Simulation summary

When C$_{7}$H$_{6}$MnN$_{4}$O$_{2}$ (space group P2$_{1}$/c) is calculated with r2SCAN+rVV10, the ΔE to next VB (same spin) is 0.00 eV.